First-principles data

lanthanum stannate (Fd-3m), temperature: 300, grain: 20, mass of: La, mass: 45.0
functional: Boltzmann equation in the hybrid HSE06, with La's mass set to 45
κ_l,avg (grain size 20 nm, T = 300 K, BTE/HSE06, mass of one species changed): 2.80 W m-1 K-1

MgCd2Te3 (magnesium cadmium telluride) (Imm2), temperature: 300, grain: 20, mass of: Mg, mass: 112.4
functional: Boltzmann equation in the hybrid HSE06, with Mg's mass set to 112.4
κ_l,avg (grain size 20 nm, T = 300 K, BTE/HSE06, mass of one species changed): 1.49 W m-1 K-1

ilmenite magnesium metastannate, temperature: 300, grain: 20, mass of: Mg, mass: 118.7
functional: Boltzmann equation in the hybrid HSE06, with Mg's mass set to 118.7
κ_l,avg (grain size 20 nm, T = 300 K, BTE/HSE06, mass of one species changed): 3.20 W m-1 K-1

CuAl3As2Te2 (P-4m2), temperature: 300, grain: 20, mass of: Te, mass: 79.0
functional: Boltzmann equation in the hybrid HSE06, with Te's mass set to 79
κ_l,avg (grain size 20 nm, T = 300 K, BTE/HSE06, mass of one species changed): 3.21 W m-1 K-1

BeGeAs2 (I-42d), temperature: 300, grain: 20, mass of: Be, mass: 65.4
functional: Boltzmann equation in the hybrid HSE06, with Be's mass set to 65.4
κ_l,avg (grain size 20 nm, T = 300 K, BTE/HSE06, mass of one species changed): 7.49 W m-1 K-1

Y2HfO5 (yttrium hafnium oxide) (Cmcm), temperature: 300, grain: 20, mass of: Y, mass: 27.0
functional: Boltzmann equation in the hybrid HSE06, with Y's mass set to 27
κ_l,avg (grain size 20 nm, T = 300 K, BTE/HSE06, mass of one species changed): 4.09 W m-1 K-1